Q: What does ωB97X-D3(BJ) give for gaseous SeHI⁻ (doublet, anion of: hydridoiodoselenium)?
A: The Se–H distance is 1.462 Å, the Se–I distance is 3.055 Å and the H-Se-I bond angle is 86 degrees.

Task: estimate the ωB97X-D3(BJ) result for gaseous SeHPh⁺ (doublet, cation of: hydrido(phenyl)selenium).
Answer: central atom–ligand distance d(Se–H) 1.471 Å, central atom–ligand distance d(Se–C) 1.827 Å and C-Se-H bond angle 97 degrees

Q: What does PBE0-D3(BJ) give for gaseous SeH(NHtBu)?
A: The R(Se-H), central atom-ligand is 1.483 Å, the R(Se-N), central atom-ligand is 1.836 Å, the IAO atomic charge at the Se centre is 0.15 e and the q(Se) of the central atom from Bader analysis is 0.45 e.

Task: estimate the PBE0-D3(BJ) result for gaseous SeH(SiMe3).
Answer: R(Se-H), central atom-ligand 1.466 Å, R(Se-Si), central atom-ligand 2.299 Å, IAO atomic charge at the Se centre -0.31 e and q(Se) of the central atom from Bader analysis -0.56 e

Task: estimate the ωB97X-D3(BJ) result for gaseous SeH(CF3) (name: hydrido(trifluoromethyl)selenium).
Answer: Se–H distance 1.463 Å, Se–C distance 1.951 Å and C-Se-H bond angle 92 degrees

Q: What does ωB97X-D3(BJ) give for gaseous SeH(CF3)⁻ (doublet, anion of: hydrido(trifluoromethyl)selenium)?
A: The Se–H distance is 1.464 Å, the Se–C distance is 2.615 Å and the C-Se-H bond angle is 81 degrees.

Task: estimate the ωB97X-D3(BJ) result for gaseous SeH(tBu) (name: (tert-butyl)hydridoselenium).
Answer: central atom–ligand distance d(Se–H) 1.467 Å, central atom–ligand distance d(Se–C) 1.971 Å and C-Se-H bond angle 96 degrees

Q: What does ωB97X-D3(BJ) give for gaseous SeH(vinyl) (name: hydrido(vinyl)selenium)?
A: The central atom–ligand distance d(Se–H) is 1.464 Å, the central atom–ligand distance d(Se–C) is 1.894 Å and the C-Se-H bond angle is 95 degrees.

Q: What does PBE0-D3(BJ) give for gaseous SeHPh?
A: The R(Se-H), central atom-ligand is 1.464 Å, the R(Se-C), central atom-ligand is 1.904 Å, the IAO atomic charge at the Se centre is 0.05 e and the q(Se) of the central atom from Bader analysis is 0.25 e.

Q: What does PBE0-D3(BJ) give for gaseous SeH(iPr)?
A: The R(Se-H), central atom-ligand is 1.466 Å, the R(Se-C), central atom-ligand is 1.971 Å, the IAO atomic charge at the Se centre is -0.06 e and the q(Se) of the central atom from Bader analysis is 0.13 e.

Q: What does PBE0-D3(BJ) give for gaseous SeH(NEt2)?
A: The R(Se-H), central atom-ligand is 1.487 Å, the R(Se-N), central atom-ligand is 1.846 Å, the IAO atomic charge at the Se centre is 0.14 e and the q(Se) of the central atom from Bader analysis is 0.45 e.